Relaxed structures from a DFT study of these cases:
- the reaction La* + N2H4(g) → La(N2H4)* at a top La atom (originally bonded to 8 Cl) on LaCl3(10-10)
- the reaction La(N2H4)* + 3 Cl* → La vacancy + LaCl3(N2H4)(g) at a top La atom (originally bonded to 8 Cl) on LaCl3(10-10)
- the reaction La* + 3 Cl* → La vacancy + LaCl3(g) at a top La atom (originally bonded to 8 Cl) on LaCl3(10-10)
- the reaction La* + 3 Cl* + N2H4(g) → La vacancy + LaCl3(N2H4)(g) at a top La atom (originally bonded to 8 Cl) on LaCl3(10-10)
- the etch reaction LaCl3(s) + N2H4(g) → LaCl3(N2H4)(g) of bulk LaCl3 (P63/m)
- a top La atom (originally bonded to 8 Cl) carrying 1 N2H4 on LaCl3(10-10)

They can include metastable forms and reference structures, such as a clean host or a free molecule. Learned potentials proposed many of the starting structures, and made any amorphous part.

A slab (72 Cl, 4 H, 24 La and 2 N atoms), relaxed in r2SCAN+rVV10 with the first 24 atoms held:
102
Lattice="14.9225 0 0 7.4612 13.1115 0 0 0 32.5" pbc="T T F"
Cl 4.605 1.092 6.001
Cl 12.065 1.092 6
Cl 4.604 5.463 6
Cl 12.065 5.463 6
Cl 12.065 9.834 6
Cl 19.526 9.833 6.001
Cl 1.692 1.092 7.381
Cl 9.152 1.092 7.381
Cl 9.153 5.463 7.381
Cl 16.614 5.463 7.381
Cl 9.153 9.833 7.381
Cl 16.614 9.833 7.381
La 3.735 3.277 7.649
La 11.196 3.277 7.649
La 11.196 7.648 7.649
La 18.657 7.647 7.649
La 11.196 12.018 7.649
La 18.657 12.018 7.649
Cl 6.613 3.278 7.957
Cl 14.074 3.277 7.956
Cl 6.613 7.648 7.957
Cl 14.074 7.648 7.956
Cl 14.074 12.018 7.957
Cl 21.535 12.018 7.956
Cl 4.5 1.092 9.485
Cl 11.958 1.092 9.481
Cl 4.498 5.459 9.485
Cl 11.958 5.463 9.485
Cl 11.959 9.837 9.485
Cl 19.42 9.833 9.485
La 7.432 1.092 9.776
La 14.886 1.092 9.769
La 7.43 5.457 9.769
La 14.887 5.461 9.766
La 7.425 9.835 9.766
La 14.891 9.838 9.769
Cl 1.932 3.274 9.97
Cl 9.4 3.275 9.97
Cl 9.395 7.649 9.969
Cl 16.856 7.647 9.969
Cl 9.393 12.022 9.97
Cl 16.861 12.02 9.97
Cl 6.299 3.27 11.392
Cl 13.736 3.268 11.385
Cl 6.285 7.64 11.375
Cl 13.746 7.656 11.376
Cl 13.76 12.026 11.392
Cl 21.197 12.028 11.386
Cl 1.153 1.092 12.479
Cl 8.649 1.092 12.488
Cl 8.64 5.457 12.47
Cl 16.089 5.453 12.459
Cl 8.627 9.842 12.459
Cl 16.101 9.839 12.469
Cl 5.539 1.092 13.903
Cl 5.526 5.444 13.877
Cl 12.978 5.475 13.853
Cl 20.438 9.82 13.853
Cl 12.987 9.851 13.877
Cl 12.975 1.092 13.956
La 7.513 3.272 14.105
La 14.934 3.281 14.084
La 7.485 7.647 14.065
La 14.946 7.649 14.066
La 7.473 12.016 14.083
La 14.973 12.023 14.105
Cl 17.882 7.623 14.341
Cl 10.421 7.673 14.34
Cl 2.949 3.261 14.367
Cl 10.421 3.279 14.422
Cl 10.41 12.035 14.367
Cl 17.882 12.016 14.423
Cl 0.822 1.092 15.922
Cl 8.292 5.493 15.89
Cl 15.769 5.469 15.881
Cl 8.308 9.826 15.88
Cl 15.753 9.803 15.89
Cl 8.312 1.092 15.95
La 3.715 1.092 16.205
La 3.722 5.45 16.188
La 11.172 5.508 16.171
La 11.183 9.846 16.188
La 18.634 9.789 16.173
La 11.209 1.092 16.351
Cl 5.761 3.279 16.487
Cl 13.23 3.371 16.482
Cl 5.76 7.64 16.46
Cl 13.222 7.655 16.459
Cl 20.692 11.924 16.481
Cl 13.222 12.016 16.487
Cl 17.768 7.611 17.845
Cl 10.308 7.685 17.844
Cl 2.837 3.27 17.853
Cl 10.27 3.422 17.891
Cl 17.733 11.874 17.893
Cl 10.297 12.024 17.853
H 13.029 0.273 18.743
N 12.422 1.087 18.668
H 13.05 1.884 18.741
H 11.011 0.295 19.819
H 11.025 1.912 19.812
N 11.631 1.099 19.899

A slab (72 Cl, 4 H, 24 La and 2 N atoms), relaxed in r2SCAN+rVV10 with the first 24 atoms held:
102
Lattice="14.9225 0 0 7.4612 13.1115 0 0 0 32.5" pbc="T T F"
Cl 4.605 1.092 6.001
Cl 12.065 1.092 6
Cl 4.604 5.463 6
Cl 12.065 5.463 6
Cl 12.065 9.834 6
Cl 19.526 9.833 6.001
Cl 1.692 1.092 7.381
Cl 9.152 1.092 7.381
Cl 9.153 5.463 7.381
Cl 16.614 5.463 7.381
Cl 9.153 9.833 7.381
Cl 16.614 9.833 7.381
La 3.735 3.277 7.649
La 11.196 3.277 7.649
La 11.196 7.648 7.649
La 18.657 7.647 7.649
La 11.196 12.018 7.649
La 18.657 12.018 7.649
Cl 6.613 3.278 7.957
Cl 14.074 3.277 7.956
Cl 6.613 7.648 7.957
Cl 14.074 7.648 7.956
Cl 14.074 12.018 7.957
Cl 21.535 12.018 7.956
Cl 4.499 1.092 9.485
Cl 11.958 1.092 9.481
Cl 4.497 5.458 9.485
Cl 11.958 5.463 9.485
Cl 11.959 9.837 9.485
Cl 19.42 9.832 9.485
La 7.432 1.092 9.776
La 14.886 1.092 9.768
La 7.43 5.456 9.77
La 14.887 5.462 9.766
La 7.425 9.833 9.765
La 14.892 9.839 9.77
Cl 1.932 3.275 9.97
Cl 9.401 3.275 9.97
Cl 9.395 7.648 9.969
Cl 16.857 7.648 9.969
Cl 9.392 12.022 9.97
Cl 16.862 12.02 9.971
Cl 6.298 3.269 11.392
Cl 13.737 3.269 11.384
Cl 6.284 7.638 11.374
Cl 13.747 7.657 11.377
Cl 13.76 12.026 11.392
Cl 21.197 12.027 11.385
Cl 1.153 1.093 12.48
Cl 8.649 1.092 12.485
Cl 8.637 5.456 12.471
Cl 16.089 5.456 12.46
Cl 8.627 9.838 12.457
Cl 16.101 9.84 12.472
Cl 5.536 1.091 13.904
Cl 5.522 5.442 13.88
Cl 12.977 5.478 13.852
Cl 20.436 9.815 13.852
Cl 12.985 9.851 13.88
Cl 12.979 1.093 13.954
La 7.511 3.268 14.107
La 14.935 3.285 14.08
La 7.48 7.645 14.066
La 14.945 7.652 14.069
La 7.474 12.009 14.077
La 14.975 12.027 14.108
Cl 17.878 7.627 14.348
Cl 10.418 7.668 14.341
Cl 2.945 3.259 14.372
Cl 10.424 3.279 14.415
Cl 10.408 12.036 14.37
Cl 17.885 12.02 14.423
Cl 0.814 1.09 15.93
Cl 8.318 1.092 15.942
Cl 8.287 5.488 15.892
Cl 15.768 5.47 15.882
Cl 8.309 9.821 15.878
Cl 15.75 9.81 15.897
La 3.715 1.091 16.21
La 3.72 5.453 16.192
La 11.163 5.501 16.17
La 11.182 9.843 16.191
La 18.627 9.798 16.182
La 11.232 1.102 16.35
Cl 5.756 3.277 16.49
Cl 13.23 3.382 16.476
Cl 5.756 7.642 16.462
Cl 13.218 7.65 16.46
Cl 20.697 11.905 16.466
Cl 13.218 12.017 16.489
Cl 17.765 7.612 17.849
Cl 10.306 7.678 17.845
Cl 2.83 3.269 17.856
Cl 10.26 3.39 17.884
Cl 17.76 11.903 17.902
Cl 10.291 12.022 17.854
H 13.62 0.742 18.278
N 12.679 1 18.569
H 12.354 0.18 19.08
H 13.477 2.722 19.151
N 12.85 2.046 19.578
H 11.956 2.53 19.61

A slab (72 Cl, 4 H, 24 La and 2 N atoms), relaxed in r2SCAN+rVV10 with the first 24 atoms held:
102
Lattice="14.9225 0 0 7.4612 13.1115 0 0 0 32.5" pbc="T T F"
Cl 4.605 1.092 6.001
Cl 12.065 1.092 6
Cl 4.604 5.463 6
Cl 12.065 5.463 6
Cl 12.065 9.834 6
Cl 19.526 9.833 6.001
Cl 1.692 1.092 7.381
Cl 9.152 1.092 7.381
Cl 9.153 5.463 7.381
Cl 16.614 5.463 7.381
Cl 9.153 9.833 7.381
Cl 16.614 9.833 7.381
La 3.735 3.277 7.649
La 11.196 3.277 7.649
La 11.196 7.648 7.649
La 18.657 7.647 7.649
La 11.196 12.018 7.649
La 18.657 12.018 7.649
Cl 6.613 3.278 7.957
Cl 14.074 3.277 7.956
Cl 6.613 7.648 7.957
Cl 14.074 7.648 7.956
Cl 14.074 12.018 7.957
Cl 21.535 12.018 7.956
Cl 4.499 1.092 9.485
Cl 11.958 1.092 9.481
Cl 4.498 5.459 9.485
Cl 11.958 5.463 9.485
Cl 11.959 9.837 9.485
Cl 19.419 9.832 9.485
La 7.431 1.092 9.775
La 14.887 1.093 9.769
La 7.429 5.457 9.769
La 14.886 5.462 9.767
La 7.425 9.834 9.765
La 14.891 9.838 9.769
Cl 1.931 3.275 9.971
Cl 9.4 3.276 9.97
Cl 9.395 7.648 9.969
Cl 16.857 7.647 9.97
Cl 9.393 12.022 9.971
Cl 16.861 12.02 9.97
Cl 6.297 3.27 11.392
Cl 13.735 3.269 11.386
Cl 6.284 7.64 11.375
Cl 13.747 7.658 11.376
Cl 13.758 12.025 11.391
Cl 21.198 12.025 11.384
Cl 1.151 1.094 12.482
Cl 8.647 1.091 12.483
Cl 8.636 5.458 12.47
Cl 16.085 5.454 12.463
Cl 8.628 9.838 12.46
Cl 16.1 9.84 12.473
Cl 5.534 1.092 13.9
Cl 12.976 1.087 13.945
Cl 5.521 5.444 13.879
Cl 12.972 5.484 13.85
Cl 20.436 9.817 13.854
Cl 12.984 9.851 13.878
La 7.511 3.27 14.104
La 14.924 3.285 14.087
La 7.48 7.644 14.068
La 14.943 7.65 14.069
La 7.475 12.01 14.077
La 14.973 12.026 14.104
Cl 17.877 7.627 14.348
Cl 10.418 7.666 14.348
Cl 2.942 3.261 14.372
Cl 10.422 3.28 14.406
Cl 10.408 12.034 14.369
Cl 17.884 12.021 14.423
Cl 0.813 1.09 15.929
Cl 8.319 1.087 15.936
Cl 8.291 5.489 15.891
Cl 15.764 5.47 15.885
Cl 8.308 9.824 15.881
Cl 15.749 9.811 15.897
La 3.715 1.093 16.204
La 3.717 5.45 16.192
La 11.172 5.494 16.177
La 11.182 9.841 16.189
La 18.625 9.798 16.179
La 11.231 1.108 16.335
Cl 5.761 3.276 16.486
Cl 13.213 3.375 16.466
Cl 5.755 7.643 16.462
Cl 13.218 7.654 16.462
Cl 20.693 11.914 16.47
Cl 13.217 12.019 16.486
Cl 17.766 7.616 17.85
Cl 10.307 7.676 17.849
Cl 2.84 3.27 17.856
Cl 10.226 3.371 17.865
Cl 17.753 11.904 17.904
Cl 10.295 12.022 17.856
H 13.637 0.913 18.254
N 12.675 0.992 18.574
H 12.413 0.077 18.941
N 12.654 2.007 19.592
H 11.736 2.436 19.581
H 12.801 1.581 20.5

A molecule (3 Cl, 4 H, 1 La and 2 N atoms), relaxed in r2SCAN+rVV10:
10
pbc="F F F"
La 1.147 -0.605 -1.196
Cl 1.184 1.28 -2.993
Cl -0.793 -2.382 -1.261
Cl 2.621 -0.32 0.964
N -0.547 0.734 0.153
N -0.842 -0.061 1.351
H -0.242 1.643 0.49
H -1.444 0.907 -0.293
H -1.148 -0.967 0.998
H 0.064 -0.228 1.787
